Q: What does r2SCAN meta-GGA give for a (010) surface slab of Mg5CdS6 (thickness ≈ 11 Å, indexed as {110} in the underlying cubic cell, Te substituted for the outermost S)?
A: The ionization potential is 4.03 eV.

Q: What does HSE06 hybrid DFT give for the (001) cubic V4CuTe8 surface (space group F-43m, no. 216) (slab thickness = 16.1 Å) (remark: doubtful: it includes the strain energy of another functional's geometry)?
A: The surface energy per unit area is 0.36 J m⁻².

Q: What does r2SCAN+SOC give for the (110) tetragonal HfPd5In4 surface (space group P4/mmm, no. 123) (slab thickness = 4.7 Å)?
A: The work function is 4.35 eV.

Q: What does optPBE-vdW give for rhombohedral LaScFe2O6 (space group R3, no. 146) (remark: doubtful: the moment doesn't fit the electron count, so bands are partly filled on this k-mesh)?
A: The largest atomic spin magnetic moment is 3.317 μB.

Q: What does r2SCAN meta-GGA give for the neutral Nb vacancy in cubic NbWMo2 (space group Fm-3m, no. 225) (pure-element reservoirs, 32-atom supercell)?
A: The energy of formation is 4.40 eV.

Task: estimate the SG4 result for hexagonal La3Pd2CuIn3 (space group P-62m, no. 189).
Answer: D(E) averaged from about 0.2 eV below to about 0.2 eV above E_F 0.666 states/eV per atom

Q: What does r2SCAN meta-GGA give for a Zn-on-Ni substitution (site 1 of 2) in trilayer nickelate La438 (1-in-6 replacement)?
A: The lattice constant a is 3.984 angstrom, the c lattice constant is 26.06 angstrom, the average nearest-neighbor distance at the 4-coordinate dopant site is 1.997 angstrom and the relative change in volume per atom is 1.758 %.

Q: What does DFT (PBEsol) give for the (10-10) facet of hexagonal hafnium nitride (HfN) (space group P6_3/mmc, no. 194) (slab thickness = 8.1 Å)?
A: The work function is 3.81 eV.
In experiments on HfN (Fm-3m), the work function is 3.7 eV.

Q: What does r2SCAN+SOC give for the (100) tetragonal BaRh2GaAs surface (space group I4mm, no. 107) (slab thickness = 8.4 Å)?
A: The work function is 3.80 eV.

Q: What does OFR2 give for the neutral Ta vacancy (next to 4 Ta and 12 V) in trigonal Ta3V8Au (space group P3m1, no. 156) (pure-element reservoirs, 36-atom supercell) (remark: doubtful: it includes the strain energy of another functional's geometry)?
A: The energy of formation is 5.79 eV.

Task: estimate the DFT (PBEsol) result for monoclinic Pb3Sn2S3TeSe (space group Cm, no. 8).
Answer: mean atomic volume 26.8 Å³ per atom

Q: What does r2SCAN+D4 give for the (10-10) hexagonal MgIn2P2 surface (space group P6_3/mmc, no. 194) (slab thickness = 13.6 Å)?
A: The computed bandgap energy is 0.00 eV.

Q: What does EAM (force field) give for TaCo2Al5 (space group I4/mmm) (remark: doubtful: it relaxed to a cell whose proportions differ from the given one's by over 8%)?
A: The c44 is 56.64 GPa, the Poisson's ratio from the Hill-averaged bulk and shear moduli is 0.388, the longitudinal acoustic velocity (polycrystalline average) is 5.208 km s⁻¹, the aggregate shear-wave velocity V_S is 2.227 km s⁻¹ and the elastic-constant Debye temperature T_D is 303.1 K.

Q: What does DFT (PBEsol) give for a neutral O interstitial in tetragonal MgMnAu14 (space group P4/mmm, no. 123) (pure-element reservoirs, 32-atom supercell) (remark: doubtful: the cell's symmetry or starting geometry may have kept it from a lower structure)?
A: The energy of formation is 1.29 eV.

Q: What does r2SCAN meta-GGA give for the (010) orthorhombic BaPd2Al5 surface (space group Immm, no. 71) (slab thickness = 11.0 Å)?
A: The mean distance to the closest neighbouring atom is 2.601 angstrom, the film thickness (nucleus to nucleus) is 9.721 angstrom and the closest atom–atom distance is 2.350 angstrom.

Q: What does HSE06 hybrid DFT give for the (001) tetragonal Sc2IrO6 surface (space group P4_2/mnm, no. 136) (slab thickness = 14.0 Å) (remark: doubtful: it includes the strain energy of another functional's geometry)?
A: The surface energy per unit area is 1.67 J m⁻².